Simulation summary

Task: estimate the LDA result for 4H-Ge (starting from the P63/mmc structure).
Answer: elastic constant C44 46.94 GPa, Poisson's ratio (Hill average) 0.200, Vickers hardness (empirical estimate) 8.343 GPa, longitudinal speed of sound in a polycrystal 5.159 km/s, transverse speed of sound in a polycrystal 3.160 km/s and elastic Debye temperature 371.8 K
As measured, Ge (Fd-3m) has a Poisson's ratio of 0.28, a longitudinal speed of sound of 5400 m/s and a transverse speed of sound of 3.1 km/s (293 K). As measured, Ge (diamond, Fd-3m) has a Knoop hardness of 800 kgf/mm² (298 K). As measured, Ge (phase not stated) has a Debye temperature of 374 K (listed as high-temperature value).

Q: What does SevenNet-0 (machine-learned potential) give for Ta4CN (P31m)?
A: The elastic constant C44 is 81.04 GPa.

Task: estimate the PET-MAD-S 1.6 (machine-learned potential) result for TaHf2C3 (P-3m1).
Answer: elastic constant C44 193.7 GPa, Poisson's ratio (Hill average) 0.217, longitudinal speed of sound in a polycrystal 5.829 km/s, transverse speed of sound in a polycrystal 3.502 km/s and elastic Debye temperature 504.1 K

Q: What does PBE give for NiSi2 (Fm-3m)?
A: The elastic constant C44 is 68.76 GPa.

Q: What does MACE-MPA-0 (machine-learned potential) give for FeNi2Cu (R3m, no. 160)?
A: The elastic constant C44 is 55.55 GPa, the Poisson's ratio (Hill average) is 0.319, the longitudinal speed of sound in a polycrystal is 5.495 km/s, the transverse speed of sound in a polycrystal is 2.833 km/s and the elastic Debye temperature is 418.7 K.

Task: estimate the PET-OMat-S (machine-learned potential) result for YSc7N8 (P4/mmm).
Answer: elastic constant C44 152.1 GPa

Q: What does PET-OMat-S+D3(BJ) (machine-learned potential) give for YScGa2N4 (I-4, no. 82)?
A: The elastic constant C44 is 73.79 GPa, the Poisson's ratio (Hill average) is 0.361, the longitudinal speed of sound in a polycrystal is 6.307 km/s, the transverse speed of sound in a polycrystal is 2.939 km/s and the elastic Debye temperature is 412.3 K.

Task: estimate the PET-OMAD-S (machine-learned potential) result for AlCu (P4/mmm, no. 123).
Answer: elastic constant C44 45.22 GPa

Q: What does GFN1-xTB (tight binding) give for CuI2 (P4/mmm, no. 123)?
A: The elastic constant C44 is -1.45 GPa.

Q: What does MACE-MPA-0 (machine-learned potential) give for Zr4CoAg (I422, no. 97)?
A: The elastic constant C44 is 21.29 GPa.

Task: estimate the PBEsol result for BaIn2P2 (P63/mmc, no. 194).
Answer: elastic constant C44 32.58 GPa, Poisson's ratio (Hill average) 0.242, longitudinal speed of sound in a polycrystal 4.329 km/s, transverse speed of sound in a polycrystal 2.525 km/s and elastic Debye temperature 277.2 K

Task: estimate the GFN1-xTB (tight binding) result for SiC (P-6m2).
Answer: elastic constant C44 94.65 GPa, Poisson's ratio (Hill average) 0.245, longitudinal speed of sound in a polycrystal 11.22 km/s, transverse speed of sound in a polycrystal 6.523 km/s and elastic Debye temperature 950.2 K
Experiment gives SiC (3C, F-43m) a Debye temperature of 1200 K (quoted as acoustic-phonon Debye temperature, approximate). Experiment gives SiC (phase not stated) a Poisson's ratio of 0.17 (single crystal), a longitudinal speed of sound of 11.82 km/s (ceramic, 293 K, sintered) and a transverse speed of sound of 7.43 km/s (ultrasonic).

Task: estimate the PBEsol result for CdHgZnTe3 (P3m1).
Answer: elastic constant C44 14.30 GPa, Poisson's ratio (Hill average) 0.337, longitudinal speed of sound in a polycrystal 3.146 km/s, transverse speed of sound in a polycrystal 1.561 km/s and elastic Debye temperature 164.1 K

Task: estimate the PET-OMAD-S (machine-learned potential) result for Ag2Bi (R-3m).
Answer: elastic constant C44 23.06 GPa, Poisson's ratio (Hill average) 0.383, longitudinal speed of sound in a polycrystal 3.054 km/s, transverse speed of sound in a polycrystal 1.331 km/s and elastic Debye temperature 161.1 K

Task: estimate the PET-OMat-S (machine-learned potential) result for hcp Al (P63/mmc).
Answer: elastic constant C44 4.62 GPa, Poisson's ratio (Hill average) 0.415, longitudinal speed of sound in a polycrystal 5.889 km/s, transverse speed of sound in a polycrystal 2.244 km/s and elastic Debye temperature 297.6 K
Measurements on Al (Fm-3m) find a Poisson's ratio of 0.34 (bulk) and a transverse speed of sound of 3.13 km/s (polycrystal, commercial purity foil, ultrasonic velocity). Measurements on Al (fcc, Fm-3m) find a Debye temperature of 428 K. Measurements on Al (phase not stated) find a longitudinal speed of sound of 6.42 km/s (bulk (plate) velocity).

Q: What does MACE-MPA-0 (machine-learned potential) give for SrNi2Ag3 (P6/mmm, no. 191)?
A: The elastic constant C44 is 35.44 GPa, the Poisson's ratio (Hill average) is 0.305, the longitudinal speed of sound in a polycrystal is 3.762 km/s, the transverse speed of sound in a polycrystal is 1.993 km/s and the elastic Debye temperature is 246.8 K.

Q: What does PET-OMat-S (machine-learned potential) give for NiMgZn2 (P4/mmm, no. 123)?
A: The elastic constant C44 is 72.40 GPa and the Poisson's ratio (Hill average) is 0.330.

Q: What does PBEsol give for BiF3 (Pm-3m, no. 221)?
A: The elastic constant C44 is 6.37 GPa and the Poisson's ratio (Hill average) is 0.346.

Task: estimate the PBEsol result for ordered Ga0.75In0.25Sb (R3m, no. 160) (remark: doubtful: the cell isn't fully relaxed).
Answer: elastic constant C44 23.71 GPa

Task: estimate the MACE-MPA-0 (machine-learned potential) result for Co10NiCu (P3m1, no. 156).
Answer: elastic constant C44 71.17 GPa, Poisson's ratio (Hill average) 0.303, longitudinal speed of sound in a polycrystal 5.875 km/s, transverse speed of sound in a polycrystal 3.124 km/s and elastic Debye temperature 467.6 K

Task: estimate the PBE result for TaIr3 (Pm-3m, no. 221) (keeping the FeIr3 lattice).
Answer: elastic constant C44 332.4 GPa, Poisson's ratio (Hill average) 0.256, longitudinal speed of sound in a polycrystal 6.023 km/s, transverse speed of sound in a polycrystal 3.449 km/s and elastic Debye temperature 473.4 K

Task: estimate the PET-OMat-S (machine-learned potential) result for ordered Sn0.2Ge0.8S (R3m, no. 160).
Answer: elastic constant C44 32.73 GPa, Poisson's ratio (Hill average) 0.251, longitudinal speed of sound in a polycrystal 3.888 km/s, transverse speed of sound in a polycrystal 2.242 km/s and elastic Debye temperature 264.7 K

Task: estimate the MACE-MPA-0+D3(BJ) (machine-learned potential) result for Hf3Si3N8 (R3, no. 146).
Answer: elastic constant C44 76.25 GPa, Poisson's ratio (Hill average) 0.289, longitudinal speed of sound in a polycrystal 6.038 km/s, transverse speed of sound in a polycrystal 3.289 km/s and elastic Debye temperature 486.4 K